SevenNet-0 (machine-learned potential) gives Mo$_3$Nb$_2$Ta (space group P4/mmm, tetragonal) a shear modulus (Hill average) of 37.72 GPa, a Young's modulus (Hill average) of 107.3 GPa, an elastic constant C11 of 287.9 GPa, an elastic constant C12 of 199.4 GPa, an elastic constant C13 of 198.6 GPa and an elastic constant C33 of 288.9 GPa.

SG4 gives LuN$_2$Y (space group P$\bar{3}$m1, trigonal) a shear modulus (Hill average) of 138.7 GPa, a Young's modulus (Hill average) of 329.6 GPa, an elastic constant C11 of 358.3 GPa, an elastic constant C12 of 82.63 GPa and an elastic constant C13 of 86.54 GPa.

PET-OMat-S (machine-learned potential) gives Cu2CdGeSeTe3 (space group Cm) a shear modulus (Hill average) of 19.04 GPa, a Young's modulus (Hill average) of 50.44 GPa, a Poisson's ratio (Hill average) of 0.325, a longitudinal speed of sound in a polycrystal of 3.578 km/s, a transverse speed of sound in a polycrystal of 1.822 km/s and an elastic Debye temperature of 200.1 K.

DFT-PBEsol predicts that As$_2$Hf$_2$IrRh (space group P$\bar{4}$m2, tetragonal) has a shear modulus (Hill average) of 61.75 GPa, a Young's modulus (Hill average) of 165.4 GPa, an energy of mixing from HfRhAs and HfIrAs in the F-43m structure of 0.837 meV/atom, a Poisson's ratio (Hill average) of 0.339, a longitudinal speed of sound in a polycrystal of 4.578 km/s and a transverse speed of sound in a polycrystal of 2.257 km/s.

MACE-MPA-0 (machine-learned potential) gives Pd3Zn2O8 (space group C2/m) a shear modulus (Hill average) of 37.35 GPa, a Young's modulus (Hill average) of 101.7 GPa, a Poisson's ratio (Hill average) of 0.362, a longitudinal speed of sound in a polycrystal of 5.239 km/s, a transverse speed of sound in a polycrystal of 2.440 km/s and an elastic Debye temperature of 359.6 K.

PET-OMAD-S (machine-learned potential) gives NbRu$_2$Zn (space group Immm, orthorhombic) a shear modulus (Hill average) of 88.53 GPa, a Young's modulus (Hill average) of 234.3 GPa, an elastic constant C11 of 307.6 GPa, an elastic constant C12 of 178.3 GPa, an elastic constant C44 of 109.0 GPa and a Poisson's ratio (Hill average) of 0.324.

rigid-ion Morse (force field) gives CaO$_4$Sr$_3$ (space group Pm$\bar{3}$m, cubic) a shear modulus (Hill average) of 45.56 GPa, a Young's modulus (Hill average) of 115.5 GPa, an elastic constant C11 of 186.3 GPa, an elastic constant C12 of 31.48 GPa, an elastic constant C44 of 31.47 GPa and a Poisson's ratio (Hill average) of 0.268.

PET-OMat-S (machine-learned potential) gives InZnZr$_2$ (space group I4/mmm, tetragonal) a shear modulus (Hill average) of 34.77 GPa, a Young's modulus (Hill average) of 92.59 GPa, an elastic constant C11 of 129.8 GPa, an elastic constant C12 of 54.60 GPa, an elastic constant C13 of 85.46 GPa and an elastic constant C33 of 117.6 GPa.

DFT-PBEsol gives BaCrNbO$_6$Sr (space group F$\bar{4}$3m, cubic) (remark: not the ground state) a shear modulus (Hill average) of 107.4 GPa, a Young's modulus (Hill average) of 268.1 GPa, a highest zone-centre vibration of the computed cell of 781.0 cm⁻¹, a largest spin moment on one atom of 2.610 μB, a Poisson's ratio (Hill average) of 0.248 and a longitudinal speed of sound in a polycrystal of 7.173 km/s.

SevenNet-0 (machine-learned potential) predicts that Ca$_2$CuMg$_2$ (space group R$\bar{3}$m, rhombohedral) has a shear modulus (Hill average) of 12.65 GPa, a Young's modulus (Hill average) of 33.66 GPa, an elastic constant C11 of 57.83 GPa, an elastic constant C12 of 28.03 GPa, an elastic constant C13 of 20.27 GPa and an elastic constant C33 of 48.11 GPa.

SevenNet-0 (machine-learned potential) predicts that Co$_7$NiTi (space group Imm2, orthorhombic) has a shear modulus (Hill average) of 64.48 GPa, a Young's modulus (Hill average) of 167.7 GPa, a highest zone-centre vibration of the computed cell of 250.5 cm⁻¹, an energy of mixing from TiNi8 and TiCo8 in the I4/mmm structure of 13.62 meV/atom, a Poisson's ratio (Hill average) of 0.300 and a longitudinal speed of sound in a polycrystal of 5.119 km/s.

PET-OMat-S (machine-learned potential) gives V4AuC3 (space group P63/mmc) a shear modulus (Hill average) of 109.2 GPa, a Young's modulus (Hill average) of 280.0 GPa, an elastic constant C11 of 389.2 GPa, an elastic constant C12 of 126.5 GPa, an elastic constant C13 of 138.3 GPa and an elastic constant C33 of 346.2 GPa.

DFT-PBEsol gives B$_2$C$_2$LiNa (space group Pmm2, orthorhombic) a shear modulus (Hill average) of 107.3 GPa, a Young's modulus (Hill average) of 258.6 GPa, an energy of mixing from NaBC and LiBC in the P-6m2 structure of 37.36 meV/atom, a Poisson's ratio (Hill average) of 0.206, a longitudinal speed of sound in a polycrystal of 10.95 km/s and a transverse speed of sound in a polycrystal of 6.664 km/s.

MACE-MPA-0 (machine-learned potential) gives Pd2CoNiSb8 (space group P-1) a shear modulus (Hill average) of 33.48 GPa, a Young's modulus (Hill average) of 88.85 GPa, a highest zone-centre vibration of the computed cell of 239.0 cm⁻¹, an energy of mixing from PdNiSb4 and PdCoSb4 in the P21/c structure of -1.640 meV/atom, a Poisson's ratio (Hill average) of 0.327 and a longitudinal speed of sound in a polycrystal of 3.977 km/s.

MACE-MPA-0 (machine-learned potential) gives Ag$_3$Al$_2$Cu$_3$Ni$_2$ (space group Pm, monoclinic) a shear modulus (Hill average) of 37.72 GPa, a Young's modulus (Hill average) of 101.2 GPa, a highest zone-centre vibration of the computed cell of 336.7 cm⁻¹, an energy of mixing from NiCu3Al and NiAg3Al in the R3m structure of 29.72 meV/atom, a Poisson's ratio (Hill average) of 0.342 and a longitudinal speed of sound in a polycrystal of 4.435 km/s.

DFT-PBEsol gives In$_5$NP$_4$ (space group R3m, rhombohedral) a shear modulus (Hill average) of 30.89 GPa, a Young's modulus (Hill average) of 81.09 GPa, an elastic constant C11 of 116.3 GPa, an elastic constant C12 of 50.84 GPa, an elastic constant C13 of 44.35 GPa and an elastic constant C33 of 138.6 GPa.

PET-OMat-S (machine-learned potential) gives Al$_4$As$_3$ScSe$_3$ (space group Pmm2, orthorhombic) a shear modulus (Hill average) of 16.02 GPa, a Young's modulus (Hill average) of 42.26 GPa, a highest zone-centre vibration of the computed cell of 400.1 cm⁻¹, an energy of mixing from Al5As3Se3 and Sc5As3Se3 in the Pmm2 structure of 51.26 meV/atom, a Poisson's ratio (Hill average) of 0.319 and a longitudinal speed of sound in a polycrystal of 4.122 km/s.

DFT-r2SCAN gives CdS$_2$Zn (space group I$\bar{4}$2d, tetragonal) a shear modulus (Hill average) of 25.22 GPa, a Young's modulus (Hill average) of 67.54 GPa, an elastic constant C11 of 91.53 GPa, an elastic constant C12 of 60.65 GPa, an elastic constant C13 of 60.04 GPa and an elastic constant C33 of 85.66 GPa.

EAM (force field) gives Mo$_6$Ta (space group I4/mmm, tetragonal) a shear modulus (Hill average) of 113.5 GPa, a Young's modulus (Hill average) of 296.0 GPa, an elastic constant C11 of 410.8 GPa, an elastic constant C12 of 171.2 GPa, an elastic constant C13 of 172.2 GPa and an elastic constant C33 of 413.2 GPa.

PET-OMAD-S (machine-learned potential) predicts that Zr6MoRh (space group I4/mmm) has a shear modulus (Hill average) of 36.65 GPa, a Young's modulus (Hill average) of 98.24 GPa, an elastic constant C11 of 153.0 GPa, an elastic constant C12 of 105.0 GPa, an elastic constant C13 of 75.56 GPa and an elastic constant C33 of 122.8 GPa.

rVV10 gives HfSn3S5Se3 (space group Pm) a shear modulus (Hill average) of 18.12 GPa, a Young's modulus (Hill average) of 46.20 GPa and a Poisson's ratio (Hill average) of 0.275.

MACE-MPA-0 (machine-learned potential) gives MoNi$_3$Pt$_4$W (space group Cm, monoclinic) a shear modulus (Hill average) of 107.4 GPa, a Young's modulus (Hill average) of 285.6 GPa, a highest zone-centre vibration of the computed cell of 214.5 cm⁻¹, an energy of mixing from W2Pt4Ni3 and Mo2Pt4Ni3 in the C2/m structure of -1.610 meV/atom, a Poisson's ratio (Hill average) of 0.329 and a longitudinal speed of sound in a polycrystal of 5.098 km/s.

EAM (force field) predicts that Au$_8$Pd$_3$ (space group C2/m, monoclinic) has a shear modulus (Hill average) of 33.06 GPa, a Young's modulus (Hill average) of 93.23 GPa, a Poisson's ratio (Hill average) of 0.410, a longitudinal speed of sound in a polycrystal of 3.520 km/s, a transverse speed of sound in a polycrystal of 1.375 km/s and an elastic Debye temperature of 182.8 K.

PET-OMat-S (machine-learned potential) gives BaCl$_4$Pb (space group P4/mmm, tetragonal) a shear modulus (Hill average) of 10.27 GPa, a Young's modulus (Hill average) of 27.91 GPa, an elastic constant C11 of 47.32 GPa, an elastic constant C12 of 30.29 GPa, an elastic constant C13 of 20.91 GPa and an elastic constant C33 of 58.44 GPa.

PET-OMat-S (machine-learned potential) predicts that IrTa (space group I4$_1$/amd, tetragonal) has a shear modulus (Hill average) of 92.71 GPa, a Young's modulus (Hill average) of 249.2 GPa, an elastic constant C11 of 366.6 GPa, an elastic constant C12 of 267.7 GPa, an elastic constant C13 of 192.5 GPa and an elastic constant C33 of 370.8 GPa.

PET-OMat-S (machine-learned potential) gives Ba$_2$CuNi$_3$P$_8$ (space group P$\bar{4}$m2, tetragonal) a shear modulus (Hill average) of 37.77 GPa, a Young's modulus (Hill average) of 99.79 GPa, a highest zone-centre vibration of the computed cell of 447.0 cm⁻¹, an energy of mixing from BaNi2P4 and BaCu2P4 in the I4/mmm structure of 0.632 meV/atom, a Poisson's ratio (Hill average) of 0.321 and a longitudinal speed of sound in a polycrystal of 5.366 km/s.

PET-OMat-S (machine-learned potential) gives CaPt2Ga2 (space group I4/mmm) a shear modulus (Hill average) of 18.14 GPa, a Young's modulus (Hill average) of 51.11 GPa, an elastic constant C11 of 101.4 GPa, an elastic constant C12 of 77.79 GPa, an elastic constant C13 of 94.03 GPa and an elastic constant C33 of 140.0 GPa.

PET-OMAD-S (machine-learned potential) gives MgNb$_2$Rh$_3$ (space group P4/mmm, tetragonal) a shear modulus (Hill average) of 62.64 GPa, a Young's modulus (Hill average) of 167.1 GPa, an elastic constant C11 of 261.4 GPa, an elastic constant C12 of 105.2 GPa, an elastic constant C13 of 140.7 GPa and an elastic constant C33 of 215.4 GPa.

PET-OMAD-S (machine-learned potential) predicts that YSc2Hf3C3N3 (space group Cm) has a shear modulus (Hill average) of 153.4 GPa, a Young's modulus (Hill average) of 367.0 GPa, a highest zone-centre vibration of the computed cell of 669.6 cm⁻¹, an energy of mixing from YSc2Hf3N6 and YSc2Hf3C6 in the C2/m structure of -94.56 meV/atom, a Poisson's ratio (Hill average) of 0.196 and a longitudinal speed of sound in a polycrystal of 6.752 km/s.

MACE-MPA-0 (machine-learned potential) gives In3Sn (space group I4/mmm) (remark: doubtful: it relaxed to a cell whose proportions differ from the given one's by over 8%) a shear modulus (Hill average) of 4.06 GPa, a Young's modulus (Hill average) of 11.71 GPa, an elastic constant C11 of 34.82 GPa, an elastic constant C12 of 32.08 GPa, an elastic constant C13 of 32.95 GPa and an elastic constant C33 of 36.65 GPa.

MACE-MPA-0 (machine-learned potential) gives Fe$_4$NbPt$_5$ (space group P4/mmm, tetragonal) a shear modulus (Hill average) of 88.74 GPa, a Young's modulus (Hill average) of 234.3 GPa, an elastic constant C11 of 384.3 GPa, an elastic constant C12 of 134.9 GPa, an elastic constant C13 of 178.7 GPa and an elastic constant C33 of 236.8 GPa.

DFT-PBEsol gives Al$_4$AuSc$_5$ (space group P4/mmm, tetragonal) a shear modulus (Hill average) of 40.00 GPa, a Young's modulus (Hill average) of 104.0 GPa, an elastic constant C11 of 108.3 GPa, an elastic constant C12 of 75.79 GPa, an elastic constant C13 of 78.49 GPa and an elastic constant C33 of 98.42 GPa.